{"compound": "Sc3PbC", "space_group": "Pm-3m", "method": "PBEsol", "mass density [g cm⁻³]": 6.411, "average distance from each atom to its closest neighbor [angstrom]": 2.442, "a-axis lattice constant [angstrom]": 4.510, "mean distance d_avg of the 12 nearest atoms from the Pb site [angstrom]": 3.189, "experiment": "a = 4.528 Å (cubic antiperovskite)"}
{"compound": "PbTiCSe", "space_group": "P3m1", "method": "rev-vdW-DF2", "mass density [g cm⁻³]": 6.935, "average distance from each atom to its closest neighbor [angstrom]": 2.235, "a-axis lattice constant [angstrom]": 3.319, "c [angstrom]": 8.685, "mean distance d_avg of the 3 nearest atoms from the Ti site [angstrom]": 2.001}
{"compound": "W3ReS4Se4", "space_group": "P3m1", "method": "PBE+D3(BJ)", "mass density [g cm⁻³]": 8.874, "average distance from each atom to its closest neighbor [angstrom]": 2.456, "a-axis lattice constant [angstrom]": 3.202, "c [angstrom]": 24.90, "mean distance d_avg of the 6 nearest atoms from the Re site [angstrom]": 2.469}
{"compound": "2H-zinc selenide", "method": "PBEsol", "mass density [g cm⁻³]": 5.354, "average distance from each atom to its closest neighbor [angstrom]": 2.440, "a-axis lattice constant [angstrom]": 3.978, "c [angstrom]": 6.535, "mean distance d_avg of the 4 nearest atoms from the Se site [angstrom]": 2.441, "experiment": "density = 5.26 g/cm³ (wurtzite, 300 K), a = 3.98, c = 6.53 Å (wurtzite)"}
{"compound": "NbVS4", "space_group": "P-6m2", "method": "PBE+D3(BJ)", "mass density [g cm⁻³]": 4.278, "average distance from each atom to its closest neighbor [angstrom]": 2.408, "a-axis lattice constant [angstrom]": 3.229, "c [angstrom]": 11.70, "mean distance d_avg of the 6 nearest atoms from the Nb site [angstrom]": 2.449}
{"compound": "TiVHg", "space_group": "I4mm", "method": "PBEsol", "mass density [g cm⁻³]": 10.06, "average distance from each atom to its closest neighbor [angstrom]": 2.764, "a-axis lattice constant [angstrom]": 2.772, "c [angstrom]": 12.86, "mean distance d_avg of the 12 nearest atoms from the Ti site [angstrom]": 2.852}
{"compound": "Hf4In2BO", "space_group": "P-3m1", "method": "PBEsol", "mass density [g cm⁻³]": 11.48, "average distance from each atom to its closest neighbor [angstrom]": 2.474, "a-axis lattice constant [angstrom]": 3.354, "c [angstrom]": 14.41, "mean distance d_avg of the 3 nearest atoms from the Hf site [angstrom]": 2.284}
{"compound": "Ca2RuSnO6", "space_group": "P4/mmm", "method": "PBE", "mass density [g cm⁻³]": 5.154, "average distance from each atom to its closest neighbor [angstrom]": 2.143, "a-axis lattice constant [angstrom]": 3.969, "c [angstrom]": 8.097, "mean distance d_avg of the 12 nearest atoms from the Ca site [angstrom]": 2.826}
{"compound": "Sc2AlBi3", "space_group": "P-6m2", "method": "PBEsol", "mass density [g cm⁻³]": 7.753, "average distance from each atom to its closest neighbor [angstrom]": 2.963, "a-axis lattice constant [angstrom]": 4.274, "c [angstrom]": 10.07, "mean distance d_avg of the 6 nearest atoms from the Bi site [angstrom]": 2.985}
{"compound": "SnCdSeTe", "space_group": "R3m", "method": "rVV10", "mass density [g cm⁻³]": 6.306, "average distance from each atom to its closest neighbor [angstrom]": 3.005, "a-axis lattice constant [angstrom]": 4.353, "c [angstrom]": 21.07, "mean distance d_avg of the 6 nearest atoms from the Cd site [angstrom]": 3.009}
{"compound": "VCoP2S6", "space_group": "C2", "method": "rVV10", "mass density [g cm⁻³]": 3.132, "average distance from each atom to its closest neighbor [angstrom]": 2.146, "a-axis lattice constant [angstrom]": 5.876, "b [angstrom]": 10.36, "c [angstrom]": 6.629, "cell angle beta (conventional cell) [deg]": 106.9}
{"compound": "Sn3P2", "space_group": "Pn-3m", "method": "PBEsol", "mass density [g cm⁻³]": 5.026, "average distance from each atom to its closest neighbor [angstrom]": 2.820, "a-axis lattice constant [angstrom]": 6.513, "mean distance d_avg of the 6 nearest atoms from the P site [angstrom]": 2.820}